Calculated properties

Q: What does transition-state theory on rev-vdW-DF2//r2SCAN+rVV10 give for the reaction [C5H7O2]* + Zr(NMe2)4 → NMe2* + [C5H7O2]Zr(NMe2)3* (Zr(NMe2)4 = tetrakis(dimethylamido)zirconium) at a full inhibitor layer of acetylacetone (enol) (bound by Hacac → C5H7O2* + ½ H2; 3.4 per nm²), less one molecule per cell, on clean TiN(100) surface (supercell area 1.78 nm², p_gas = 10 Pa) (remark: not checked against measurements; other bonds change too; with estimated vibrations)?
A: The log10 of the reverse rate constant in s⁻¹ at 250 °C is 2.6.

Task: estimate the transition-state theory on optB88-vdW//r2SCAN+rVV10 result for the reaction C7H5O* + H2O → benzaldehyde + OH* at a full inhibitor layer of benzaldehyde (bound by benzaldehyde → C7H5O* + ½ H2; 2.0 per nm²) on W(110) (clean surface) (supercell area 1.48 nm², p_gas = 10 Pa) (remark: r2SCAN+rVV10 missed its lab check on layers' densities and losses).
Answer: log10 of the reverse rate constant in s⁻¹ at 250 °C 1.6, Arrhenius activation energy of the gaseous product's desorption step, 250 °C 4.08 eV, log10 of the desorption rate constant of the gaseous product in s⁻¹ at 250 °C -18.5 and log10 of the reaction probability at 250 °C -23.9

Q: What does transition-state theory on HSE06-D3(BJ)//r2SCAN+rVV10 give for the reaction O-H* + Ru(EtCp)2 → O-Ru(EtCp)* + EtCpH (Ru(EtCp)2 = bis(ethylcyclopentadienyl)ruthenium) at a full inhibitor layer of (dimethylamino)trimethylsilane (bound by SiMe3(NMe2) + H* → SiC3H9* + C2H7N; 3.9 per nm²), less one molecule per cell, on amorphous Ta2O5 with 4.7 OH per nm² (1.27 nm² cell, gas at 10 Pa) (remark: not checked against measurements; one patch of a glass that a learned potential made; the slab has a lower form; with estimated vibrations)?
A: The log10 of the reverse rate constant in s⁻¹ at 250 °C is 6.8 and the log10 of the reaction probability at 250 °C is -26.8.

Task: estimate the transition-state theory on rev-vdW-DF2//r2SCAN+rVV10 result for the reaction O-H* + Ru(EtCp)2 → O-Ru(EtCp)* + EtCpH (Ru(EtCp)2 = bis(ethylcyclopentadienyl)ruthenium) at a full inhibitor layer of acetic acid (bound by AcOH + OH* → C2H3O2* + H2O; 6.7 per nm²), less one molecule per cell, on a-HfO2 with an OH site density of 6.7 sites/nm² (supercell area 1.19 nm², p_gas = 10 Pa) (remark: not checked against measurements; a surface atom is drawn up, over an unknown barrier; an unconfirmed saddle; one patch of a glass that a learned potential made; other bonds change too; with estimated vibrations).
Answer: log10 of the reverse rate constant in s⁻¹ at 250 °C 8.0